First-principles data

DFT (LDA) gives rutile NiF2 [P42/mnm] (+1% biaxial strain in the (001) plane) (remark: doubtful) a lowest optical phonon at the zone centre (negative if imaginary) of 122.3 cm⁻¹.
DFT (r2SCAN) predicts that a nanosheet of ZrMo2Se6 (remark: doubtful) has a work function of 5.22 eV.
DFT (PBEsol) predicts that ordered Ta0.5Nb1.5AsBi [Pmm2] (+1.5% uniaxial strain along [001]) has a volume of 19.9 Å³/atom.
DFT (LDA) gives Mn3IrAl3Sn [P-6m2] (-1.6% biaxial strain in the (0001) plane) a magnetic moment of 0.63 μB/atom.
rev-vdW-DF2 predicts that Sn4SSe3 [Pm] (-1% uniaxial strain along [001]) (remark: doubtful) has a hole mass (harmonic mean over directions) of 0.344 m_e.
AM05 gives ZnGeAs2 [R3m] (remark: doubtful: it includes the strain energy of another functional's geometry) a formation energy of -0.07 eV/atom. In experiments on ZnGeAs2 (I-42d), the formation enthalpy is -73.2 kJ/mol.
PBE0@PBE gives 4H-SiC [P63mc] a computed smallest direct gap of 5.046 eV. Measurements on SiC (cubic, F-43m) find a smallest direct gap of 6.0 eV (300 K).
DFT (PBEsol) predicts that cubic ZrSrO3 has an energy relative to the Imma structure of 49.52 meV/atom.
SevenNet-0 (machine-learned potential) predicts that ZnMgNF [P-6m2] (-2% biaxial strain in the (0001) plane) has a volume of 12.2 Å³/atom.
DFT (PBE) gives K2TaSbO6 [Fm-3m] a lowest optical phonon at the zone centre (negative if imaginary) of 124.3 cm⁻¹.
MACE-MPA-0 (machine-learned potential) predicts that La2ReO5 [P4/n] (remark: without LO-TO splitting) has a highest zone-center phonon of 704 cm-1.
MACE-MPA-0+D3(BJ) (machine-learned potential) gives Zn2SnMgO4 [P-42m] (-1.6% uniaxial strain along [001]) a volume of 13.6 Å³/atom.